Computed values

When CaGa2SiN4 in I-42m is calculated with HISS+SOC, the calculated band gap is 3.95 eV. We ran HSE06 on Sc3Pd2Ni in P-3m1 and found that its calculated band gap is 0.00 eV. When the (11-20) surface of SrCuAs in P-6m2 (4.2 Å thick) is calculated with vdW-DF2, the calculated band gap is 0.18 eV. When Hf2TaRh3Zn6 in Cmm2 is calculated with r²SCAN+SOC, the calculated band gap is 0.00 eV. When HgGeS in P3m1 is calculated with r²SCAN+SOC, the calculated band gap is 1.15 eV. When Al5As3Sb2 in Cm is calculated with PBEsol, the calculated band gap is 0.98 eV. When the (1 0 0) surface of MgTiIrPt in I-4m2 (4.1 Å thick) is calculated with PBEsol, the calculated band gap is 0.00 eV. We ran PBEsol+DMFT on the (1 0 0) surface of Fe4ZnGa in C2/m (10.5 Å thick) and found that its calculated band gap is 0.00 eV. When Zr2Mo3Si4 in P21/c is calculated with PBEsol, the calculated band gap is 0.00 eV. When a (111) slab of Rb2ZrBr6 (thickness ≈ 12 Å, indices referred to the ordered cell, Cs substituted for the outermost Rb) is calculated with HISS, the calculated band gap is 4.48 eV. We ran HSE06 on the (0 1 0) surface of La3Pd2Sn4 in C2/m (7.0 Å thick) and found that its calculated band gap is 0.00 eV. When Ba2CN2Br2 in C2/m is calculated with r2SCAN, the calculated band gap is 4.31 eV. When RuSbAs in P21/c is calculated with HSE06, the calculated band gap is 0.73 eV. We ran HSE06 on the (11-20) surface of CsPo in P63/mmc (12.4 Å thick) and found that its calculated band gap is 0.00 eV. When a (11-20) film of YPd2Sb (about 11 Å thick (on the ordered crystal's own axes)) is calculated with HSE06, the calculated band gap is 0.00 eV. When the (010) surface of W4Ni3 in Cm (5.3 Å film) is calculated with HSE06, the calculated band gap is 0.00 eV.